DFT results

SG4 run on Ta15Ru in Pm-3m finished: electronic DOS in a window of about ±0.4 eV centered on the Fermi energy = 1.183 states/eV per atom